{"compound": "In3PtRh2Mg3", "space_group": "P-62m", "method": "DFT-PBEsol", "remark": "without LO-TO splitting", "ω_max(Γ) [cm-1]": 315}
{"compound": "Sb2CrO2Te3", "space_group": "I4/mmm", "method": "SevenNet-0 (machine-learned potential)", "remark": "without LO-TO splitting", "ω_max(Γ) [cm-1]": 307}
{"compound": "ordered Hf0.5Zr0.5RuSn", "space_group": "P-4m2", "method": "DFT-PBEsol", "remark": "without LO-TO splitting", "ω_max(Γ) [cm-1]": 183}
{"compound": "TiF", "space_group": "R-3m", "system": "at 1.5 GPa", "method": "r²SCAN+D3(BJ)", "remark": "without LO-TO splitting", "ω_max(Γ) [cm-1]": 549}
{"compound": "AlW3", "space_group": "Pm-3n", "method": "PET-OMAD-S (machine-learned potential)", "remark": "without LO-TO splitting", "ω_max(Γ) [cm-1]": 337}
{"compound": "SnZnAgTi", "space_group": "P4mm", "method": "DFT-PBEsol", "remark": "without LO-TO splitting", "ω_max(Γ) [cm-1]": 233}
{"compound": "Ag2TeBr6", "space_group": "R-3", "system": "on the lattice of Ag2TeCl6", "method": "rVV10", "remark": "without LO-TO splitting", "ω_max(Γ) [cm-1]": 187}
{"compound": "ordered HgSe0.5Te0.5", "space_group": "P3m1", "system": "+1.5% uniaxial strain along [1-100]", "method": "PET-OMAD-S (machine-learned potential)", "remark": "without LO-TO splitting", "ω_max(Γ) [cm-1]": 168}
{"compound": "Zn3PdRh2", "space_group": "P4/mmm", "system": "-0.5% biaxial strain in the (100) plane", "method": "DFT-r2SCAN", "remark": "without LO-TO splitting", "ω_max(Γ) [cm-1]": 228}
{"compound": "RhNb4", "space_group": "I4/m", "method": "DFT-HSE06", "remark": "without LO-TO splitting", "ω_max(Γ) [cm-1]": 255}
{"compound": "Al2CuNiCo", "space_group": "P3m1", "system": "+1.5% shear strain between [0001] and [1-100]", "method": "PET-OMat-S (machine-learned potential)", "remark": "without LO-TO splitting", "ω_max(Γ) [cm-1]": 394}
{"compound": "Ca6SeSTe4", "space_group": "C2/m", "system": "on the lattice of Sr6SeSTe4", "method": "DFT-r2SCAN", "remark": "without LO-TO splitting", "ω_max(Γ) [cm-1]": 209}
{"compound": "CdBa2H6", "space_group": "Fm-3m", "method": "DFT-PBEsol", "remark": "without LO-TO splitting", "ω_max(Γ) [cm-1]": 1189}
{"compound": "CrV2Nb3", "space_group": "Cmmm", "system": "+3.6% biaxial strain in the (001) plane", "method": "DFT-PBEsol", "remark": "without LO-TO splitting", "ω_max(Γ) [cm-1]": 257}
{"compound": "Sn2HfO6", "space_group": "Cm", "method": "DFT-PBEsol", "remark": "without LO-TO splitting", "ω_max(Γ) [cm-1]": 739}
{"compound": "Al2Cu3Co", "space_group": "Cmmm", "method": "SevenNet-0 (machine-learned potential)", "remark": "without LO-TO splitting", "ω_max(Γ) [cm-1]": 303}
{"compound": "Al3As2Bi", "space_group": "Imm2", "system": "on the lattice of Al3As2Sb", "method": "DFT-PBEsol", "remark": "without LO-TO splitting", "ω_max(Γ) [cm-1]": 362}
{"compound": "B4N2AsP", "space_group": "Pm", "system": "at 1.5 GPa", "method": "DFT-r2SCAN", "remark": "without LO-TO splitting", "ω_max(Γ) [cm-1]": 1010}
{"compound": "Ga2AuLa", "space_group": "R-3m", "system": "+1.5% biaxial strain in the (0001) plane", "method": "DFT-HSE06", "remark": "without LO-TO splitting", "ω_max(Γ) [cm-1]": 168}
{"compound": "ordered Sr0.5Ca0.5O", "space_group": "I41/amd", "system": "+3% uniaxial strain along [110]", "method": "r²SCAN+D3(BJ)-ATM", "remark": "without LO-TO splitting", "ω_max(Γ) [cm-1]": 368}
{"compound": "Cd2PbTe3", "space_group": "Cc", "method": "DFT-PBEsol", "remark": "without LO-TO splitting", "ω_max(Γ) [cm-1]": 151}
{"compound": "AuTi3N", "space_group": "Pm-3m", "system": "+3% biaxial strain in the (001) plane", "method": "PET-OMat-S (machine-learned potential)", "remark": "without LO-TO splitting", "ω_max(Γ) [cm-1]": 680}
{"compound": "ordered CuGaSe0.5Te1.5", "space_group": "C2", "system": "-3.6% biaxial strain in the (001) plane, other dimensions held", "method": "DFT-r2SCAN", "remark": "without LO-TO splitting", "ω_max(Γ) [cm-1]": 251}
{"compound": "CuHf3", "space_group": "P4/mmm", "method": "DFT (LDA)", "remark": "without LO-TO splitting", "ω_max(Γ) [cm-1]": 167}